Crystal & Symmetry & System & Functional & Remark & Result \\
\hline
Hf2ZnC & R-3m & neutral Hf vacancy, 28-atom cell & r²SCAN & - & density of states within about 0.4 eV of the Fermi level 0.407 states/eV per atom \\
FeTa$_{2}$O$_{6}$ (iron tantalum oxide) & #12 & neutral $\mathrm{V_{Ta}}$ center, 36-atom cell, from the pure elements & MS-PBEl & doubtful: it includes the strain energy of another functional's geometry & formation energy 8.09 eV \\
Ta2Ni3 & P4/nmm & Hf substituting for Ta (10-fold site), 1 in 16 & MACE-MPA-0 (machine-learned potential) & - & substitution energy -0.44 eV \\
TaGe (tantalum germanide) & #198 & (0 0 1) surface, 5.1 Å film & r²SCAN & - & work function 4.05 eV \\
Ag$_{2}$Cr$_{3}$TaS$_{8}$ (silver chromium tantalum sulfide) & #166 & neutral $\mathrm{V_{S}}$ center (next to 1 Ag and 3 Cr), 28-atom cell, from the pure elements & PET-OMat-S (machine-learned potential) & - & formation energy 2.03 eV \\
In$_{3}$Ga$_{3}$PAs$_{5}$ & #6 & $\mathrm{Ge_{In}}$ center (next to 2 As and 2 P), 1 in 6 & DFT-LDA & doubtful: it includes the strain energy of another functional's geometry & substitution energy 1.05 eV \\
MgScGa & P63/mmc & (10-10) surface, 12.3 Å film & MACE-MPA-0 (machine-learned potential) & - & surface energy 1.38 J/m2 \\
MgLa$_{2}$Si$_{2}$ (magnesium lanthanum silicide) & #127 & - & GGA-PBEsol & - & lattice constant a 7.436 Å; lattice constant c 4.431 Å \\
ErAu$_{4}$ intermetallic & #87 & (1 0 1) surface, 3.5 Å film & GGA-PBEsol & - & net magnetic moment 0.51 μB/atom \\
MnCo4Al5 & P4/mmm & - & GGA-PBEsol & - & lowest optical phonon at the zone centre (negative if imaginary) 108.9 cm⁻¹ \\
ZrNbO4F & P2221 & Cl substituting for O (next to 1 Nb), 1 in 16 & r2SCAN+D3(BJ)-ATM & doubtful & net spin moment of the cell 0.333 μB; largest spin moment on one atom 0.078 μB \\
Ag3GeS4 & Pmn21 & neutral Ge vacancy, 32-atom cell & r²SCAN & - & density of states within about 0.4 eV of the Fermi level 0.460 states/eV per atom \\
YSc$_{2}$GaO (yttrium scandium gallium oxide) & #63 & - & GGA-PBEsol & - & formation energy -1.54 eV/atom \\
Hf$_{3}$Ta$_{3}$NbC$_{7}$ (hafnium tantalum niobium carbide) & #107 & - & BEEF-vdW & - & formation energy -0.80 eV/atom \\
CsK$_{2}$Cr$_{3}$Te$_{6}$ (cesium potassium chromium telluride) & #12 & - & MACE-MPA-0 (machine-learned potential) & - & transverse speed of sound in a polycrystal 1.956 km/s; elastic Debye temperature 204.7 K \\
β-CdC$_{2}$O$_{4}$ & - & - & GW (G₀W₀@r2SCAN) & - & computed widest gap near the Fermi level 6.076 eV; computed gap between filled and empty levels 6.076 eV \\
Hf$_{2}$WSi$_{2}$ (hafnium tungsten silicide) & #127 & (1 0 1) surface, 13.0 Å film & r²SCAN & - & mean distance to the nearest neighbour 2.534 Å; distance between the film's outermost nuclei 12.32 Å; shortest distance between two atoms 2.373 Å \\
Ir$_{3}$Cu intermetallic & #12 & - & HSE & - & density of states within about 0.4 eV of the Fermi level 0.540 states/eV per atom \\
Rb$_{2}$KTeH & #123 & neutral $\mathrm{V_{Te}}$ center, 40-atom cell, from the pure elements & GGA-PBEsol & - & formation energy 3.93 eV \\
Fe5Co6Ge & Immm & neutral Fe vacancy (site 1 of 3), 24-atom cell & r²SCAN & - & mean outward shift of the defect site's first shell of neighbours 0.024 Å; largest shift of a host atom 0.051 Å \\
Li$_{9}$Si$_{2}$Ge & #71 & - & GGA-PBEsol & - & density of states within about 0.4 eV of the Fermi level 0.331 states/eV per atom; energy of mixing from Li3Ge and Li3Si in the Fm-3m structure 0.046 meV/atom \\
Mg$_{6}$SeS$_{2}$Te$_{3}$ & #157 & - & HSE & - & computed band gap 2.45 eV \\
Ir$_{5}$Sn$_{7}$ intermetallic & #107 & $\mathrm{Sb_{Sn}}$ center (site 2 of 3), 1 in 21 & GGA-PBEsol & - & density of states within about 0.4 eV of the Fermi level 0.376 states/eV per atom \\
Ta$_{2}$N (tantalum nitride) & #162 & $\mathrm{Sb_{Ta}}$ center, 1 in 18 & HSE & - & substitution energy 4.54 eV \\
Si$_{8}$Se$_{3}$S & #8 & - & r2SCAN+rVV10 & - & volume 22.4 Å³/atom \\
TiSi3C4 & Cm & (010) surface, 4.7 Å film & r²SCAN & - & ionization energy 4.82 eV \\
CsCl-type NiAl & - & $\mathrm{W_{Ni}}$ center, 1 in 16 & HSE & - & density of states within about 0.4 eV of the Fermi level 0.333 states/eV per atom \\
ScCr2Te4 & C2/m & (001) surface, 18.4 Å film & DFT-LDA & - & density of states within about 0.2 eV of the Fermi level 0.589 states/eV per atom; spin polarisation near the Fermi level 48.80 %; largest spin moment on one atom 3.558 μB \\
NaSnF$_{2}$Cl & #11 & - & PET-MAD-S 1.6 (machine-learned potential) & - & bulk modulus 28 GPa \\
In & I4/mmm & Ga substituting for In, 1 in 32 & r²SCAN & - & density of states within about 0.4 eV of the Fermi level 0.396 states/eV per atom \\
RuTlOCl$_{4}$ & - & 2D sheet & DFT-LDA & - & work function 6.65 eV \\
Cu$_{3}$SbTe$_{4}$ & #121 & - & GGA-PBEsol & - & bulk modulus 58 GPa \\